Computed values

a-InGaZnO$_4$ cooled at a rate of 270 × 10¹² K/s, O atom (bonded to 2 In and 1 Zn; 2.98 Å from the defect) at an O vacancy holding one H (charge -1; as H on metal; the missing O was bonded to 1 In and 3 Zn; nearest metals In at 1.6 Å, In at 1.8 Å, Zn at 2.0 Å, Zn at 3.6 Å and In at 3.9 Å); HSE06 on r2SCAN geometries (remark: such values missed their lab check; a learned potential made the glass; metals trap two of the electrons, and in HSE06 such forms are almost never as stable as charge +1; includes a lasting rearrangement of the glass); C_Q (e²qQ/h) of ¹⁷O: 4.24 MHz
Mo(CH$_2$CHCH$_2$)_ads → Mo_ads + CH$_2$CHCH$_2$_ads on molybdenum (321); rev-vdW-DF2 (remark: the barrier may be too low, as DFT didn't follow the whole path); d(Mo–C) at the transition state for the bond being cleaved: 2.86 Å; imaginary frequency of the transition state (magnitude, rigid slab): 40 cm^-1; q$_{ads}$(TS), net Bader charge: -0.82 e; zero-point energy contribution to the forward activation barrier: -0.02 eV
OH-terminated amorphous SiO$_2$ (4.1 OH/nm²), reaction O-H* + O-SiH2(NHtBu)* → (O)2SiH2* + tBuNH2 (later ligand exchange; following O-H* + SiH2(NHtBu)2 → O-SiH2(NHtBu)* + tBuNH2; the grafted Si is bonded to one O of the surface), periodic surface cell, 1.45 nm²; HSE06-D3(BJ)//r2SCAN+rVV10 (remark: not checked against measurements; may be largely strain; one patch of a glass that a learned potential made); reaction energy to the separated products: 0.90 eV; reaction energy, final state = products on the surface before desorption: 0.11 eV; E$_{des}$ (product): 0.79 eV
CH3C(C)CHC(CH)CH3 adsorbed on Ru(10-15); r2SCAN+rVV10//rev-vdW-DF2 (remark: the same calculation in rev-vdW-DF2 missed its lab check); E$_{form}$ using CH$_4$ gas and H$_2$ gas as references: 4.77 eV